Simulation summary

transition-state theory on r2SCAN+rVV10 gives one NH3 molecule in amorphous TiSi2O6 (at one cell's bottleneck, in a ring of 3 Ti, 3 Si and 6 O atoms, centred 1.84 Å from the nearest atom of the undisturbed glass, closest contact H to O 2.00 Å) (remark: not checked against measurements; a learned potential made the glass; may hold only below about 10^-7 Pa; uncertain by an order of magnitude or more; a real film may be far more permeable) a log10 of the permeability in mol/(m s Pa) (that cell's, dilute gas, 25 °C) of -23.1.